Computed values

Crystal; Space group; System; Theory; Remark; Result
ordered Ba₀.₅Sr₀.₅Al; Cmcm; -; MS1; doubtful: it includes the strain energy of another functional's geometry; formation energy -0.3 eV per atom
SnGe₅; P2₁/m; Si substitutional on Sn, 1 in 8; r²SCAN+SOC; doubtful: it includes the strain energy of another functional's geometry; ΔE_sub -0.1 eV